Calculated properties

## AlN(10-10), with one NH2 on each top Al and one H on each top N, reaction N-H* + SiCl4 → N-SiCl3* + HCl (first ligand exchange), 0.93 nm² cell
r²SCAN+rVV10 results
Si-N bond length of the newly formed bond in the product: 1.71 Å

## Si(100)-(2×1):H (one H per dimer atom), reaction Si-H* + Ta(NMe2)5 → Si-NMe2* + TaH(NMe2)4 (ligand's swap with surface hydrogen), 1.18 nm² cell
r²SCAN+rVV10 results
length of the newly formed Si–N bond in the product: 1.73 Å

## β-Si3N4(0001) with 6.0 NH2 and 6.0 NH per nm², reaction N-SiH2(NEt2)* + NH2 → N-SiH2(NH2)* + NEt2 (ligand's substitution by a radical; following N-H* + SiH2(NEt2)2 → N-SiH2(NEt2)* + HNEt2; the grafted Si is bonded to one NH of the surface), 1.50 nm² cell
r²SCAN+rVV10 results
Si-N bond length of the newly formed bond in the product: 1.73 Å